AMSET (r²SCAN's bands fitted to HSE06's, with spin-orbit coupling) gives Ga<sub>4</sub>As<sub>3</sub>SCl [Pmn2<sub>1</sub>] (temperature: 300, bands: hse06, carriers: electrons, doping: 19) a mobility of electrons at 300 K by AMSET of 451 cm²/(V s), a mobility of electrons at 300 K by AMSET along the second-best axis of 487 cm²/(V s), a share of polar phonons in the pure crystal's scattering of electrons at 300 K of 95 %, a rate at which polar phonons scatter electrons in the pure crystal at 300 K of 22.9 per ps, a mobility with 10¹⁹ electrons per cm³ at 300 K by AMSET of 350 cm²/(V s) and a conductivity with 10¹⁹ electrons per cm³ at 300 K by AMSET of 561 S/cm.
DFT (r2SCAN) predicts that YCoC2 [Amm2] has a magnetic moment of 0.00 μB/atom.
r²SCAN+U gives NiFe2TiO6 [R3] a density of 5.14 g/cm³ and an energy above competing phases of 35 meV/atom.
DFT (LDA) gives Fe<sub>2</sub>B<sub>3</sub> [P6<sub>3</sub>/mmc] (compare: mixture) a volume in LDA of 7.48 Å³ per atom and a formation energy in LDA of -0.314 eV per atom.